Computed values

- trigonal ordered Sn0.25Si0.25Ge0.5 (P3m1, trigonal), +2% equibiaxial strain in (0001), other strain components zero: PET-MAD-S 1.6 (machine-learned potential) strain energy 9.032 meV per atom, average in-plane stress (σ_xx + σ_yy)/2 (tensile > 0) 2.768 GPa
- bulk Janus 3R-MoSSe, -2% equibiaxial strain in (0001): GFN1-xTB (tight binding) (remark: doubtful: it relaxed to a cell whose proportions differ from the given one's by over 8%) volume per atom 18 Å³/atom
- monoclinic Sn2PtS3Se3 (Cm, monoclinic), +1.6% equibiaxial strain in (001): r2SCAN+rVV10 longest Se–X distance (X = first-shell neighbor) 2.705 Å, ε_zz (z normal to the (001) plane) -2.068 %
- hexagonal WSeTe (P-6m2, hexagonal): DFT-LDA (remark: doubtful: it includes the strain energy of another functional's geometry) E_f -0.3 eV atom⁻¹